Simulation summary

[HSE06 ΔSCF on r²SCAN+rVV10 geometries] clean amorphous Al₂O₃ surface, C atom (bonded to 3 H and N; one of 2 alike) of intact adsorbed SiMe3(NMe2), surface coverage 0.90 nm⁻² (remark: not checked against measurements; one small patch, and a learned potential made the glass; at best metastable, as a reacted form is lower): core-level C 1s binding-energy shift (relative to C bonded to 3 H and N in gaseous SiMe3(NMe2)) = 0.65 eV